Computed values

r2SCAN+rVV10 predicts that the etch step (*Si)SiF3 + H2O(g) → *SiH + SiF3(OH)(g) (H2O breaking the last Si-Si back bond; once the site has reacted with 2 F2) on F-terminated Si(111) (one F per surface Si atom) (simulation box with 1.15 nm² in-plane area) (remark: an adsorbed atom starts beneath the surface; its k-points omit Γ, so the gap may be too wide) has a vacuum-aligned HOMO level of the starting slab of -7.06 eV and a slab LUMO energy vs. vacuum before the reaction step of -5.55 eV.
r2SCAN+rVV10 gives a full inhibitor layer of (dimethylamino)trimethylsilane (bound by SiMe3(NMe2) + H* → SiC3H9* + C2H7N) on (101)-oriented α-cristobalite SiO2 with single ≡Si–OH groups at a surface concentration of 4.9 nm⁻² (grafting density 2.5 molecules/nm², 1.63 nm² simulation cell) a HOMO level of the slab relative to vacuum of -6.89 eV and a conduction band minimum of the slab relative to vacuum of -0.85 eV.